First-principles data

Crystal & Symmetry & System & Theory & Result \\
\hline
TaMg2O4 & Cm & - & r²SCAN & density ρ 6.17 g/cc; energy relative to competing phases 82 meV per atom; cohesion energy 6.16 eV atom⁻¹ \\
Ni2KO4 & P2_1/m & u: 13.0, double counting: following, kelvin: 600 & PBEsol+DMFT at 600 K with U = 13 eV & magnetic-ion contribution to the states at the poorer edge of the DMFT gap (0 if there is no gap or a wide band sets it) 0.00 % \\
Sc2Ca2O5 & Cmcm & - & r²SCAN & net magnetization 0.00 μ_B/atom \\
Cu11O5 & P-1 & - & r²SCAN & density ρ 7.08 g/cc; cohesion energy 3.94 eV atom⁻¹; density of states at the Fermi level 0.192 per eV per atom \\